## Y3Ni2Sn3 (No. 63)
DFT-r2SCAN results
bulk modulus: 89 GPa

## NaYS2 (R-3m)
r2SCAN+rVV10 results
bulk modulus: 51 GPa

## V4O (No. 129)
DFT-r2SCAN results
bulk modulus: 151 GPa

## Tl2Ba2O3 (No. 166)
r2SCAN+rVV10 results
bulk modulus: 44 GPa

## Ti4CrC5 (No. 87)
DFT-r2SCAN results
bulk modulus: 257 GPa

## MgZnSiO4 (No. 62)
DFT-r2SCAN results
bulk modulus: 142 GPa

## SrLa6Al2ThN6 (No. 38)
DFT-r2SCAN results
bulk modulus: 78 GPa

## SrY2Zr6N9 (No. 12)
DFT-r2SCAN results
bulk modulus: 216 GPa